DFT results

With r2SCAN meta-GGA, we obtain for Mg<sub>3</sub>Cs<sub>3</sub>Br<sub>7</sub>Cl<sub>2</sub> (No. 12) an average distance d<sub>avg</sub> from Cl to the 2 nearest atoms of 2.478 Å and an average distance d<sub>avg</sub> from Br to the 2 nearest atoms of 2.679 Å. Calculations on Al<sub>2</sub>Cl<sub>3</sub>F<sub>3</sub> (No. 69) with r2SCAN meta-GGA yield an average distance d<sub>avg</sub> from Cl to the 2 nearest atoms of 2.315 Å. Calculations on Cs2PbCdBr5Cl (Pmmm) with r2SCAN meta-GGA yield an average distance d<sub>avg</sub> from Cl to the 2 nearest atoms of 2.858 Å.